* CoAlPaO₆ (space group #149): r²SCAN+U calculated smallest direct gap 1.76 eV, calculated E_g (with SOC) 1.62 eV
* AlCrO₂Cl₂ (space group #25): HSE06 hybrid DFT calculated smallest direct gap 3.96 eV
* C₆H₄Cl₂N₂O₂ (space group #14): HSE06 hybrid DFT calculated smallest direct gap 2.52 eV, calculated E_g (with SOC) 2.49 eV
* LaCeCu2O2Te2 (space group P4mm): HSE06 hybrid DFT calculated smallest direct gap 2.15 eV
* C₁₁H₁₂Cl₂N₂OS₂ (space group #2): HSE06 hybrid DFT calculated smallest direct gap 3.96 eV, calculated E_g (with SOC) 3.96 eV
* LiOsCl6 (space group C2/m): HSE06 hybrid DFT calculated smallest direct gap 1.86 eV
* LiEu₃O₄ (space group #62): HSE06 hybrid DFT calculated smallest direct gap 0.10 eV
* CuMgGeO₄ (space group #74): HSE06 hybrid DFT calculated smallest direct gap 3.82 eV
* Al2O3 (space group P21/c): r2SCAN meta-GGA calculated smallest direct gap 5.18 eV; vs observed: Al2O3 (α, R-3c): band gap 8.8 eV (direct)
* K₂Ca₂(CO₃)₃ (space group #146): r2SCAN meta-GGA calculated smallest direct gap 5.54 eV
* Na2LiCoF6 (space group I4/m): r²SCAN+U calculated smallest direct gap 3.72 eV
* CaS2O3·6H2O (space group P-1): HSE06 hybrid DFT calculated smallest direct gap 5.79 eV, calculated E_g (with SOC) 5.76 eV
* melilite-type Nd₂Be₂SiO₇: HSE06 hybrid DFT (remark: 4f levels left out) calculated smallest direct gap 6.70 eV
* KLaO₂ (space group #194): HSE06 hybrid DFT calculated smallest direct gap 5.28 eV, calculated E_g (with SOC) 5.22 eV
* C₉H₁₅NO₇ (space group #9): HSE06 hybrid DFT calculated smallest direct gap 6.55 eV, calculated E_g (with SOC) 6.50 eV
* KTlIrF6 (space group P-31c): r2SCAN meta-GGA calculated smallest direct gap 0.57 eV
* Ba2ZrMoO6 (space group I4/mmm): HSE06 hybrid DFT calculated smallest direct gap 0.88 eV
* K2SnS4 (space group C2/m): HSE06 hybrid DFT calculated smallest direct gap 2.85 eV, calculated E_g (with SOC) 2.75 eV, calculated minimum direct band gap with spin-orbit coupling 2.85 eV
* C₄H₁₂Si (space group #62): r²SCAN+rVV10 calculated smallest direct gap 6.22 eV
* CoAs₂O₆ (space group #162): r²SCAN+U calculated smallest direct gap 3.24 eV
* Rb₂LiSbBr₆ (space group #225): HSE06 hybrid DFT calculated smallest direct gap 3.49 eV, calculated E_g (with SOC) 2.90 eV, calculated minimum direct band gap with spin-orbit coupling 3.40 eV
* SnP₂H₈Br₆ (space group #225): HSE06 hybrid DFT calculated smallest direct gap 2.38 eV, calculated E_g (with SOC) 2.27 eV, calculated minimum direct band gap with spin-orbit coupling 2.27 eV
* C₁₀H₉NO₅S (space group #2): HSE06 hybrid DFT calculated smallest direct gap 4.72 eV, calculated E_g (with SOC) 4.72 eV
* C₃H₆MnN₄O₄ (space group #29): r²SCAN+rVV10 calculated smallest direct gap 2.85 eV